First-principles data

h-BN (P63/mmc), C on N's site next to C on N's site, at the measured lattice, charge +1, spin 1/2, about C2v symmetry, nucleus: B with 2 N at 1.42 to 1.43 Å and 1 C at 1.52 Å, 1.52 Å from the atom with the most spin, mean of 2 alike; DFT-HSE06 (remark: in a test radical the isotropic part was over 25% off the all-electron value); principal ¹¹B hyperfine value (smallest in size) -6.98 MHz; principal ¹¹B hyperfine value (middle in size) -7.20 MHz; principal ¹¹B hyperfine value (largest in size) -9.97 MHz; core-polarization part of the isotropic ¹¹B hyperfine coupling -0.29 MHz